compound & system & theory & remark & result \\
\hline
amorphous InGaZnO$_4$ (a-InGaZnO$_4$) & Ga atom (bonded to 5 O at 1.86 to 2.27 Å), defect-free quenched configuration #7 & HSE06 on r2SCAN geometries & such values missed their lab check; a learned potential made the glass & quadrupole coupling C_Q of ⁷¹Ga 19.4 MHz \\
amorphous In-Ga-Zn-O (In:Ga:Zn = 1:3:2) & Ga atom (with a share of the trapped electrons; neighbours O at 1.83, 1.86 and 1.92 Å; nearest metal Ga at 2.40 Å; 1.61 Å from the defect) at an O vacancy holding one H (charge -1; as H on metal; the missing O was bonded to 3 Ga; nearest metals Ga at 1.6 Å, Ga at 1.8 Å, Ga at 2.1 Å, Ga at 3.4 Å and Ga at 3.6 Å) & DFT-r2SCAN & such values missed their lab check; a learned potential made the glass; metals trap two of the electrons, and in HSE06 such forms are almost never as stable as charge +1 & quadrupole coupling C_Q of ⁷¹Ga -24.3 MHz; field-gradient asymmetry η 0.61 \\
amorphous In-Ga-Zn oxide (In:Ga:Zn = 3:1:1) & Ga atom (bonded to 5 O; 3.88 Å from the defect) at an O vacancy (charge 0; the missing O was bonded to 2 In and 1 Zn; nearest metals In at 2.0 Å, Zn at 2.1 Å, In at 2.6 Å, In at 2.7 Å and Ga at 3.4 Å) & LAK on r2SCAN geometries & such values missed their lab check; a learned potential made the glass; it may ionize in a larger cell & quadrupole coupling C_Q of ⁷¹Ga 14.9 MHz \\
amorphous In-Ga-Zn-O (In:Ga:Zn = 2:3:1) & Ga atom (bonded to 4 O; 2.38 Å from the defect) at interstitial H (charge -1; as a hydroxyl; nearest metals Ga at 2.4 Å, In at 2.6 Å, Ga at 2.6 Å, In at 3.0 Å and Zn at 3.1 Å) & DFT-r2SCAN & such values missed their lab check; a learned potential made the glass; metals trap two of the electrons, and in HSE06 such forms are almost never as stable as charge +1 & quadrupole coupling C_Q of ⁷¹Ga 21.4 MHz; field-gradient asymmetry η 0.88 \\
amorphous In-Ga-Zn oxide (In:Ga:Zn = 1:1:2) & Ga atom (bonded to 4 O and 1 H; to 4 O without the defect; 1.78 Å from the defect) at an O vacancy holding one H (charge -1; as H on metal; the missing O was bonded to 2 Ga and 1 Zn; nearest metals In at 1.8 Å, Zn at 2.1 Å, Ga at 2.7 Å, In at 3.0 Å and Ga at 3.1 Å) & DFT-r2SCAN & such values missed their lab check; a learned potential made the glass; it may ionize in a larger cell; metals trap two of the electrons, and in HSE06 such forms are almost never as stable as charge +1 & quadrupole coupling C_Q of ⁷¹Ga 22.4 MHz; field-gradient asymmetry η 0.31 \\
amorphous Ga2O3 & Ga atom (bonded to 4 O; 3.21 Å from the defect) at an O vacancy holding one H (charge +1; as H on metal; the missing O was bonded to 3 Ga; nearest metals Ga at 1.8 Å, Ga at 2.0 Å, Ga at 2.3 Å, Ga at 3.1 Å and Ga at 3.2 Å) & DFT-r2SCAN & such values missed their lab check; a learned potential made the glass & quadrupole coupling C_Q of ⁷¹Ga 18.1 MHz; field-gradient asymmetry η 0.79 \\
amorphous In-Ga-Zn oxide (In:Ga:Zn = 10:1:1) & Ga atom (bonded to 4 O at 1.82 to 1.86 Å), defect-free, quenched sample 2 & r2SCAN with semicore states & such values missed their lab check; a learned potential made the glass & quadrupole coupling C_Q of ⁷¹Ga 11.4 MHz \\
amorphous In-Ga-Zn-O (In:Ga:Zn = 2:2:1) & Ga atom (bonded to 4 O; 2.44 Å from the defect) at interstitial H (charge -1; as a hydroxyl; nearest metals Ga at 2.4 Å, Zn at 2.4 Å, Ga at 2.6 Å, In at 2.8 Å and Zn at 2.9 Å) & LAK on r2SCAN geometries & such values missed their lab check; a learned potential made the glass; it may ionize in a larger cell; metals trap two of the electrons, and in HSE06 such forms are almost never as stable as charge +1 & quadrupole coupling C_Q of ⁷¹Ga -11.3 MHz \\